{"formula": "bare Pd(111) surface", "case": "surface Pd atom (bonded to H and 9 Pd; level with the adsorbate-free surface's top heavy atom; one of 6 alike) beside reacted SiH4 (split into SiH (on Pd) and 3 × H (on Pd)), adsorption density 0.95 nm⁻²", "xc": "PBEsol ΔSCF on r2SCAN+rVV10 geometries", "remark": "its lab check passed, but had no case like this; other products may be lower", "Pd 3d5/2 core-level binding energy relative to E_F (calibrated against one experimental peak) [eV]": 335.06, "Pd 3d5/2 BE shift from the substrate signal [eV]": -0.03}